According to r2SCAN+rVV10, chalcopyrite copper aluminum ditelluride has a magnetic moment of 0.0 μB/atom.
According to r2SCAN+U+rVV10, TiCO3 (P-1, triclinic) has a magnetic moment of 0.0 μB/atom.
According to r2SCAN+U, Mg2Ni2AlRuO8 (Cmm2, orthorhombic) has a magnetic moment of 0.0 μB/atom.
According to r²SCAN, the Ca-Zn-Sn compound CaZnSn2 (Cmcm, orthorhombic) has a magnetic moment of 0.0 μB/atom.